## Y3WAl3Ge2 (space group P-62m)
DFT-r2SCAN results
magnetic moment: 0.00 μ_B/atom

## Rb2Cr2TiSe6 (space group C2/m)
r2SCAN+rVV10 results
magnetic moment: 0.55 μ_B/atom

## YMn2B2 (space group C2/c)
DFT-r2SCAN results
magnetic moment: 1.03 μ_B/atom

## La3Ni13B2 (space group P6/mmm)
DFT-r2SCAN results
magnetic moment: 0.00 μ_B/atom

## Ra2AcIrO6 (space group C2/m)
DFT-r2SCAN results
magnetic moment: 0.20 μ_B/atom

## CeMgSn (space group Pnma)
DFT-r2SCAN results
magnetic moment: 0.64 μ_B/atom

## W2CoPt (space group I4/mmm)
DFT-r2SCAN results
magnetic moment: 0.00 μ_B/atom

## MnPdAuZn (space group I-4m2)
DFT-r2SCAN results
magnetic moment: 0.00 μ_B/atom

## Sr4RuNbO8 (space group Cmmm)
DFT-r2SCAN results
magnetic moment: 0.00 μ_B/atom

## ThRu2 (space group Fd-3m)
DFT-r2SCAN results
magnetic moment: 0.04 μ_B/atom

## RbMnPaO5 (space group Cc)
r2SCAN+U results
magnetic moment: 0.38 μ_B/atom

## MgMn5P3 (space group Cmcm)
DFT-r2SCAN results
magnetic moment: 0.00 μ_B/atom

## Gd3Bi5O12 (space group I-43m)
DFT-r2SCAN results
magnetic moment: 0.35 μ_B/atom

## La2Pu2O7 (space group Fd-3m)
r2SCAN+U results
magnetic moment: 0.73 μ_B/atom

## NaLa2PtO6 (space group P2_1/c)
DFT-r2SCAN results
magnetic moment: 0.10 μ_B/atom

## HfTa4Fe5 (space group P4/mmm)
DFT-r2SCAN results
magnetic moment: 0.41 μ_B/atom